Within PBE0@PBE, a sheet of 1T-SnSe2 in P-3m1, #164 (5 layers thick) is found to have an E_vac − E_CBM of 4.86 eV. Experiment gives SnSe2 (P-3m1) an electron affinity of 5.18 eV (n-type).
Within PBEsol, the (11-20) facet of rhombohedral Ru2N in R-3m, #166 (film 6.8 angstroms in thickness) is found to have a γ_surf of 2.17 J/m².
A V_Ni (q = 0) center in hexagonal NiSb (48 atoms/cell) was studied in r²SCAN, where its density of states N(E) averaged over approximately EF ± 0.4 eV equals 0.506 states/eV per atom.
A Mo_Se (q = 0) center in 2H-MoSe2 in P6_3/mmc, #194 (24-atom supercell at +3.6% (0001) epitaxial strain) was studied in rev-vdW-DF2 (remark: doubtful), where its net spin magnetic moment per cell equals 2.002 μ_B.